Computed values

[r2SCAN] L21 TiFe₂Ge: ρ_calc = 8.177 g/cm^3, average distance from each atom to its closest neighbor = 2.483 Å, lattice parameter along the a axis = 5.735 Å, mean bond length between the Fe site and its 8 nearest neighbours = 2.483 Å